Calculated properties

Q: What does PBE0-D3(BJ) give for the gas-phase reaction Zr(OMe)4(PH3) → Zr(OMe)4 + PH3?
A: The reactant Zr-P distance to the leaving group is 3.184 Å, the total Wiberg-Mayer bond order to the dissociating ligand is 0.17, the reciprocal of the compliance constant of the bond that breaks is 7 N/m, the total Bader charge of the departing ligand in the reactant complex is 0.04 e and the electronic bond dissociation energy without fragment relaxation is 29 kJ/mol.

Task: estimate the r2SCAN+rVV10 result for wurtzite GaN containing 25 at.% scandium relative to total cations ((0001) film, in-plane biaxial strain +1%, a single quasi-random Ga36Sc12N48 configuration).
Answer: volumetric mass density 5.308 g/cm³, effective polar phonon frequency for E ⊥ c 532 cm⁻¹ and effective frequency of polar phonons polarised along c 464 cm⁻¹

Task: estimate the DFT-r2SCAN result for an O atom (bonded to 2 In and 2 Zn at 1.90 to 2.35 Å) in InGaZnO4 (amorphous) (pristine, quenched model 8) (remark: such values missed their lab check; a learned potential made the glass).
Answer: oxygen-17 quadrupolar coupling C_Q 3.02 MHz and asymmetry η_Q of the quadrupole coupling tensor 0.77

Q: What does HSE06-D3(BJ)//r2SCAN+rVV10 give for (cyclopentadienyl)tris(dimethylamido)hafnium adsorbed on amorphous Si2N2O (1.7 NH2/nm², 3.4 OH/nm², 3.4 NH/nm²) (slab cell with a surface area of 1.18 nm²) (remark: not checked against measurements; one patch of a glass that a learned potential made; the slab has a lower form)?
A: The non-dissociative adsorption energy (negative if bound) is -1.06 eV.